Calculated properties

| compound | case | method | remark | initial-state contribution to the O 1s binding energy shift from the average over O atoms in the defect-free film [eV] | initial-state chemical shift of the O 1s XPS binding energy from the same atom's defect-free value [eV] |
|---|---|---|---|---|---|
| a-InGaZnO4 (low density, 5.24 g/cc) | O atom (bonded to 2 In and 1 Ga; 3.71 Å from the defect) at an O vacancy holding one H (charge +1; as H on metal; the missing O was bonded to 2 In and 2 Zn; nearest metals In at 2.2 Å, Zn at 2.3 Å, Zn at 3.2 Å, In at 3.3 Å and Ga at 3.5 Å) | r2SCAN | not checked against measurements; a learned potential made the glass; includes a lasting rearrangement of the glass; without the cell's charged background, about 0.2 eV higher per unit of positive charge; with the core hole its sign may differ | -0.29 | 0.06 |
| In-Ga-Zn oxide (amorphous, 2:1:1 metal atomic ratio) | O atom (bonded to 2 Ga and 2 Zn; 2.72 Å from the defect) at an O vacancy holding two H (charge +2; as one H on metal and a hydroxyl; the missing O was bonded to 1 In, 1 Ga and 2 Zn; nearest metals In at 1.8 Å, Zn at 2.0 Å, Zn at 2.2 Å, Ga at 2.4 Å and Zn at 3.6 Å) | r2SCAN | not checked against measurements; a learned potential made the glass; without the cell's charged background, about 0.2 eV higher per unit of positive charge; with the core hole its sign may differ | 0.97 | 0.56 |
| In-Ga-Zn oxide (amorphous, 4:1:1 metal atomic ratio) | O atom (bonded to 4 In; to 3 In and 1 Zn without the defect; 2.35 Å from the defect) at an O vacancy holding one H (charge -1; as H on metal; the missing O was bonded to 3 In and 1 Zn; nearest metals Ga at 1.7 Å, In at 1.7 Å, In at 2.5 Å, In at 2.9 Å and Zn at 3.2 Å) | r2SCAN | not checked against measurements; a learned potential made the glass; metals trap two of the electrons, and in HSE06 such forms are almost never as stable as charge +1; without the cell's charged background, about 0.2 eV higher per unit of positive charge; with the core hole its sign may differ | -0.14 | -0.21 |
| In-Ga-Zn oxide (amorphous, 1:1:2 metal atomic ratio) | O atom (bonded to 1 Ga and 2 Zn; 2.50 Å from the defect) at interstitial H (charge -1; as H on metal; nearest metals Zn at 1.7 Å, In at 2.0 Å, Zn at 2.5 Å, Ga at 3.1 Å and Zn at 3.1 Å) | r2SCAN | not checked against measurements; a learned potential made the glass; usually not the lowest form at this charge; without the cell's charged background, about 0.2 eV higher per unit of positive charge; with the core hole its sign may differ | -0.40 | -0.12 |
| amorphous In2O3 | O atom (bonded to 4 In; 2.70 Å from the defect) at an O vacancy holding two H (charge +2; as one H on metal and a hydroxyl; the missing O was bonded to 4 In; nearest metals In at 2.1 Å, In at 2.5 Å, In at 2.8 Å, In at 2.9 Å and In at 3.5 Å) | r2SCAN | not checked against measurements; a learned potential made the glass; without the cell's charged background, about 0.2 eV higher per unit of positive charge; with the core hole its sign may differ | -0.03 | -0.15 |
| a-InZnO (In:Zn = 2:1) | O atom (bonded to 3 In and 1 Zn; 2.99 Å from the defect) at an O vacancy holding one H (charge -1; as H on metal; the missing O was bonded to 3 In; nearest metals In at 1.5 Å, In at 2.1 Å, In at 2.4 Å, Zn at 2.4 Å and In at 3.6 Å) | r2SCAN | not checked against measurements; a learned potential made the glass; it may ionize in a larger cell; metals trap two of the electrons, and in HSE06 such forms are almost never as stable as charge +1; includes a lasting rearrangement of the glass; without the cell's charged background, about 0.2 eV higher per unit of positive charge; with the core hole its sign may differ | 0.18 | -0.06 |
| In-Ga-Zn oxide (amorphous, 3:1:1 metal atomic ratio) | O atom (bonded to 4 In; 3.78 Å from the defect) at interstitial H (charge -1; as H on metal; nearest metals In at 1.8 Å, Zn at 1.9 Å, Ga at 2.7 Å, In at 2.9 Å and In at 3.3 Å) | r2SCAN | not checked against measurements; a learned potential made the glass; usually not the lowest form at this charge; without the cell's charged background, about 0.2 eV higher per unit of positive charge; with the core hole its sign may differ | 0.03 | -0.03 |
| amorphous In-Ga oxide (In:Ga = 1:2) | O atom (bonded to 1 In and 2 Ga; 3.05 Å from the defect) at interstitial H (charge -1; as a hydroxyl; nearest metals Ga at 2.3 Å, Ga at 2.6 Å, Ga at 2.7 Å, In at 2.8 Å and Ga at 3.1 Å) | r2SCAN | not checked against measurements; a learned potential made the glass; metals trap two of the electrons, and in HSE06 such forms are almost never as stable as charge +1; includes a lasting rearrangement of the glass; without the cell's charged background, about 0.2 eV higher per unit of positive charge; with the core hole its sign may differ | 0.44 | 0.02 |